Crystal & Space group & Case & Method & Remark & Result \\
\hline
thermal ALD of Ru on Ru(0001) from Ru(dmpd)2, then O2, then H2 & - & doses: 10 Pa for 2 s then 100 Pa for 10 s then 100 Pa for 10 s, with 5 s purges, dmpd: 2,4-dimethylpentadienyl & a mean-field microkinetic model on rev-vdW-DF2 (worse than guessing on published processes) & this model missed its lab check; the model has no sink for the precursor's carbon, so any that stays limits growth; rests on which adsorbates are assumed to crowd each other; the precursor may go on decomposing, so the real window may end far lower; the film may be impure & lowest deposition temperature within the ALD window, scanned from 50 to 400 °C 225 °C \\
4H-SiC(0001) with 1 ML of OH (one atop each surface Si) & - & MoOCl4 adsorbed, in-plane cell area 0.98 nm² & r2SCAN+rVV10 & an electron probably moves on adsorption; on the hexagonally stacked one of this polytype's two terraces & nearest-neighbor distance from the molecule's Cl to surface H 2.60 Å; sum of the Bader net atomic charges over the adsorbed molecule -0.09 e \\
aqueous-phase Ge-H cleavage reaction between HF and the Ge(SiH$_3$)(OH)$_2$-H cluster representing SiGe & - & 3 extra explicit H2O, [etchant] = 1 M, direct route, no adduct & r2SCAN-D4/SMD//B3LYP-D4 & this method missed its lab check; a lower path may exist; ωB97M-V's barriers for Ge and SiGe are far above those from measured etch rates & Gibbs free energy barrier at 25 °C (largest rise from the reactants or any preceding minimum) 88.5 kJ mol⁻¹; log10 of the pseudo-first-order Eyring rate constant per bond in s⁻¹ at 25 °C and 1 mol/L etchant -2.7 \\
one F atom replacing one O atom in amorphous In-Ga-Zn oxide (In:Ga:Zn atomic ratio 2:1:2) & - & O site with bonds of 1.94 Å to Ga, 1.98 and 1.99 Å to Zn and 2.22 Å to In before substitution & DD-PBE0 & a learned potential made the glass; not checked against measurements; one site in one model & V_O filling energy per ½F$_2$ (charge 0 vacant, +1 occupied, ε$_F$ at the CBM, negative if energy is released) -4.60 eV; V_O filling energy per ½F$_2$ (charge +2 vacant, +1 occupied, ε$_F$ at the CBM, negative if energy is released) -5.45 eV \\
*SiClCH3 → *SiCH3 + *Cl on the Co/Si-terminated CoSi(100) facet & - & - & r2SCAN+rVV10//rev-vdW-DF2 & the same calculation in rev-vdW-DF2 missed its lab check; the slab's lower magnetic state isn't used & activation barrier relative to the adsorbed reactant 0.19 eV \\
an isolated pair of neutral Cs and Re atoms & - & lowest electronic state found, classical scattering by the repulsive part of the potential, by centre-of-mass energy & scalar-relativistic PBE0 & not checked against measurements & MTCS at 100 eV 5.84 Å²; MTCS at 300 eV 3.81 Å²; MTCS at 1000 eV 2.19 Å²; MTCS at 3000 eV 1.23 Å² \\
H-terminated Si(111) (one H per surface Si atom) & - & etch step (*Si)SiF3 + HF(g) + H2O(g) → *SiH + H2O(g) + SiF4(g) (HF breaking the last Si-Si back bond, with H2O as the proton's relay), A$_{cell}$ = 1.15 nm² & HSE06-D3(BJ)//r2SCAN+rVV10 with a CCSD(T) cluster correction & not checked against measurements & E$_{coads}$ (both molecules before reaction, negative when bound) -0.67 eV; reaction energy ΔE$_r$ (free reactants → free products) -1.24 eV; ΔE (separated reactants → adsorbed products) -1.54 eV; E$_{des}$ (both gaseous products together) 0.30 eV \\
wurtzite AlN with Lu on 16.7% of the cation sites & - & stress-free, one quasi-random Al40Lu8N48 cell & r²SCAN & - & c-axis longitudinal acoustic velocity with piezoelectric stiffening 8.20 km/s \\
the gas-phase dissociative ionization e⁻ + BH(OEt) → BH + OEt⁺ (rearranged) + 2 e⁻ & - & - & CCSD(T)//ωB97X-D3(BJ) & not checked against measurements & thermodynamic energy threshold E$_{thr}$ at 0 K 11.31 eV \\
amorphous In-Zn mixed oxide with a molar In-to-Zn ratio of 1:1 & - & O atom (bonded to 2 In and 2 Zn; 3.20 Å from the defect) at an O vacancy holding one H (charge +1; as H on metal; the missing O was bonded to 4 In; nearest metals In at 2.1 Å, In at 2.1 Å, In at 2.4 Å, In at 2.5 Å and In at 3.6 Å) & r²SCAN & not checked against measurements; a learned potential made the glass; without the cell's charged background, about 0.2 eV higher per unit of positive charge; with the core hole its sign may differ & initial-state ΔBE(O 1s) vs. the O mean in the defect-free film 0.29 eV; change in the atom's initial-state O 1s binding energy on introducing the defect 0.05 eV \\
substitutional chlorine impurity (Cl_O) in an amorphous oxide of In and Zn in the atomic ratio 2:1 & - & relative to half a molecule each of Cl$_2$ and O$_2$, electron chemical potential at the CBM, O site with original nearest neighbours Zn at 1.96, 2.04 Å and In at 2.13, 2.20 Å & HISS & a learned potential made the glass; not checked against measurements; one site in one model & formation energy in charge state +1 1.92 eV \\
one Mo atom on free-standing pristine monolayer 1H-MoSe2 & - & - & rev-vdW-DF2 on r2SCAN+rVV10 geometries & not checked against measurements; assumes that the spin changes freely; a lower state that displaces an atom of the sheet isn't counted & penetration barrier through the sheet from the most stable site 1.30 eV \\
SiCl3OH adsorbed on Si-terminated tetragonal MoSi2(112) & - & - & optB88-vdW//rev-vdW-DF2 & the same calculation in rev-vdW-DF2 missed its lab check on binding energies & adsorption Gibbs free energy ΔG$_{ads}$(T, p) at T = 200 °C and p = 10 Pa, harmonic approximation 0.64 eV; adsorption Gibbs free energy ΔG$_{ads}$(T, p) at T = 300 °C and p = 10 Pa, harmonic approximation 0.90 eV; adsorption Gibbs free energy ΔG$_{ads}$(T, p) at T = 400 °C and p = 10 Pa, harmonic approximation 1.15 eV \\
cluster of 2 Mo atoms on the bare (0001) surface of α-Al$_2$O$_3$ & - & most stable configuration found, no reaction with the surface & HSE06+D3(BJ)//r2SCAN+rVV10 & the same calculation in r2SCAN+rVV10 missed its lab check; the flat form isn't level & energy per atom to break the cluster up completely into isolated adatoms on the surface 1.26 eV; detachment energy of one atom to an isolated adatom 2.53 eV; E$_b$ = (E$_{slab}$ + n E$_{atom}$ − E$_{cluster}$/slab)/n 2.60 eV \\
wurtzite GaN alloyed with Sr and Ti at 8.33% and 8.33% of the cation sites, respectively & - & unstressed, disorder represented by a single Ga$_{40}$Sr$_4$Ti$_4$N$_{48}$ quasirandom cell & GGA-PBEsol & not checked against measurements & c-axis longitudinal acoustic velocity with piezoelectric stiffening 7.18 km/s \\
isolated K⁰–Zn⁰ atom pair & - & zero of energy at infinitely separated atoms, lowest electronic state obtained & scalar-relativistic r2SCAN & not checked against measurements & interaction energy ΔE$_{int}$ at 1.1 Å 57.03 eV; interaction energy ΔE$_{int}$ at 1.2 Å 38.47 eV; interaction energy ΔE$_{int}$ at 1.3 Å 26.27 eV; interaction energy ΔE$_{int}$ at 1.4 Å 18.29 eV; interaction energy ΔE$_{int}$ at 1.5 Å 13.04 eV; interaction energy ΔE$_{int}$ at 1.6 Å 9.521 eV \\
bare W(110) slab & - & reaction HfCp(NMe2)3 → C11H22HfN3* + H* (by C-H scission; HfCp(NMe2)3 = (cyclopentadienyl)tris(dimethylamido)hafnium) at a full inhibitor layer of HCOOH (bound by HCOOH → CHO2* + ½ H2; 7.4 per nm²), less one molecule per cell,, in-plane cell area 1.48 nm² & r2SCAN+rVV10 & not checked against measurements & E$_{TS}$ relative to the separated reactants 0.00 eV; activation energy from the adsorbed state 1.04 eV; shift of the transition-state energy by the inhibitor, inhibited less uninhibited surface, each at its best site 3.21 eV \\
Ge(100)-(2×1) surface made up of H–Ge–Ge–OH dimers with all OH groups on one side of the row & - & band of the symmetric N-C stretch of CH3 bonded to N (mixed with the rock of CH3 bonded to N; 3 modes per cell) at the reacting site after the step O-H* + Hf(NMe2)4 → O-Hf(NMe2)3* + HNMe2, 1.3 nm² per periodic cell & rev-vdW-DF2 & the product may have lower forms & intensity-weighted average harmonic wavenumber 936 cm⁻¹ \\
InGaZnO$_4$ in the amorphous phase & - & O atom (bonded to 1 In, 2 Ga and 1 Zn; 2.90 Å from the defect) at an O vacancy (charge +2; the missing O was bonded to 1 In, 1 Ga and 1 Zn; nearest metals Zn at 2.0 Å, Ga at 2.3 Å, In at 2.5 Å, Ga at 3.1 Å and Ga at 3.3 Å) & HSE06 on r2SCAN geometries & such values missed their lab check; a learned potential made the glass & C_Q(¹⁷O) -3.74 MHz \\
NiAl & Pm$\bar{3}$m & vacancy-mediated migration of lithium, replacing aluminum, with an aluminum-site vacancy as its partner & r²SCAN & this method missed its lab check; an upper bound & activation energy for diffusion with a frozen-in vacancy concentration 2.16 eV \\
monoclinic Ga$_2$O$_3$ & - & N$_{\mathrm{i}}$, charge +1, spin 1, about Cs symmetry, nucleus: Ga with 5 O at 1.91 to 2.09 Å and 1 N at 2.04 Å, 2.04 Å from the atom with the most spin, mean of 2 alike & HSE & the isotropic part lacks core polarization & gallium-69 hyperfine parameter along the principal axis of weakest coupling 60.0 MHz; ⁶⁹Ga A-tensor eigenvalue of intermediate magnitude 60.8 MHz; largest-magnitude principal value of the ⁶⁹Ga hyperfine tensor 90.2 MHz \\
adsorbed SiH$_2$Cl$_2$ on a bare α-MoO$_3$ (010) surface & - & coverage 0.77 per nm², reacted: split into SiHCl2 (on O) and H (on O), 1 Si-H bond opened & RPBE-D3//r2SCAN+rVV10 & not checked against measurements; electrons probably enter the slab's conduction band, so it's sensitive to the cell and method; other products may be lower & ΔE$_{ads}$, reactive, from the gas phase (exothermic < 0) -1.54 eV \\
non-crystalline In–Ga–Zn oxide with [In]:[Ga]:[Zn] = 5:1:6 & - & Zn atom (neighbours O at 1.87, 1.91, 1.94 and 2.07 Å; H at 1.76 Å; nearest metal Zn at 2.79 Å; 1.76 Å from the defect) at interstitial H (charge 0; as H on metal; nearest metals Zn at 1.6 Å, Zn at 1.8 Å, Zn at 2.4 Å, Zn at 3.2 Å and Zn at 3.3 Å) & r²SCAN & a learned potential made the glass; the structure isn't a minimum in HSE06; the isotropic part lacks core polarization; this form is never the stable one in HSE06 & isotropic HFCC of ⁶⁷Zn -56.3 MHz; ⁶⁷Zn hyperfine principal value (smallest in magnitude) -30.7 MHz; principal ⁶⁷Zn HFCC (middle in magnitude) -56.4 MHz; largest-magnitude principal value of the ⁶⁷Zn hyperfine tensor -81.7 MHz \\
HfO$_2$ glass & - & one N2 molecule, at one supercell's bottleneck, with a closest N–Hf contact of 2.22 Å and its centre 1.59 Å from the nearest atom of the empty host & r2SCAN on r2SCAN+rVV10 geometries & not checked against measurements; a learned potential made the glass; bonds of the glass change; for the intact gas, which may also react with the glass; the gas only turns or shifts at the saddle; a lower path may be missing & permeation energy barrier ΔE$_{perm}$ (top of the easiest pathway through the glass, with the free gas as zero) 5.08 eV; E$_{TS}$ − E$_{min}$ for diffusion (TS: highest point of the easiest path through the glass, min: lowest-energy site) 3.49 eV \\